formula & symmetry & method & remark & result \\
\hline
NOF & Pnma & HSE06 hybrid DFT & - & calculated band gap E_g 4.81 eV \\
neodymium zinc silicide (NdZnSi) & P-6m2 & r2SCAN meta-GGA & - & formation energy from the elements -0.73 eV/atom \\
CuSiBO4 & I-4 & r2SCAN+U & - & magnetic moment per atom 0.00 μ_B/atom \\
SbBr4 & P-43m & r2SCAN+rVV10 & - & calculated band gap E_g 0.00 eV \\
Rh-Ag-In compound Rh12Ag3In14 & P-3m1 & r2SCAN meta-GGA & - & ρ_calc 10.54 g cm⁻³; decomposition energy (negative if stable) 21 meV atom⁻¹; cohesion energy 4.13 eV/atom; DOS at the Fermi level 0.24 per eV per atom \\
ZnPo & F-43m & HSE06 hybrid DFT & without spin-orbit coupling & calculated band gap E_g 0.54 eV \\
Ca3Al2Si3O12 garnet & - & r2SCAN meta-GGA & - & conduction-band density of states effective mass 0.62 mₑ; DOS effective mass m_d* for holes 10.72 mₑ; minimum energy separation to the next conduction band for states near the CBM 0.34 eV; lightest principal electron mass 0.64 mₑ; heaviest principal electron mass 0.64 mₑ; splitting between the spin-up and spin-down conduction band minima 0.00 eV \\
LaGaN2 & P3121 & G0W0 with the Bethe-Salpeter equation (from r2SCAN) & estimated for the indirect exciton, with the direct one at 3.87 eV & calculated E_g^opt (G0W0+BSE) 3.65 eV \\